{"compound": "Zr3TaAu8", "space_group": "Immm", "method": "SevenNet-0 (machine-learned potential)", "lowest q = 0 optical phonon frequency ν_opt (minus sign if imaginary) [1/cm]": 22.20}
{"compound": "Pd3Ag2Sb", "space_group": "Cmmm", "method": "PBEsol", "remark": "doubtful: it relaxed to a cell whose proportions differ from the given one's by over 8%", "lowest q = 0 optical phonon frequency ν_opt (minus sign if imaginary) [1/cm]": 87.89}
{"compound": "monoclinic PtSe8Sn2Zr", "space_group": "P2/m", "method": "PET-OMat-S+D3(BJ) (machine-learned potential)", "lowest q = 0 optical phonon frequency ν_opt (minus sign if imaginary) [1/cm]": -75.00}
{"compound": "trigonal BaN2NbO8", "space_group": "P-3m1", "method": "MACE-MPA-0 (machine-learned potential)", "lowest q = 0 optical phonon frequency ν_opt (minus sign if imaginary) [1/cm]": -125.0}
{"compound": "tetragonal BeHg2STe2", "space_group": "I-4m2", "method": "PET-MAD-S 1.6 (machine-learned potential)", "lowest q = 0 optical phonon frequency ν_opt (minus sign if imaginary) [1/cm]": 28.79}
{"compound": "rhombohedral AgAu2Sn4", "space_group": "R-3m", "method": "PET-MAD-S 1.6 (machine-learned potential)", "lowest q = 0 optical phonon frequency ν_opt (minus sign if imaginary) [1/cm]": 32.58}
{"compound": "TiAl8", "space_group": "I4/mmm", "method": "PBEsol", "lowest q = 0 optical phonon frequency ν_opt (minus sign if imaginary) [1/cm]": 131.0}
{"compound": "MoTiGaC", "space_group": "P-3m1", "method": "PET-OMat-S (machine-learned potential)", "lowest q = 0 optical phonon frequency ν_opt (minus sign if imaginary) [1/cm]": 90.25}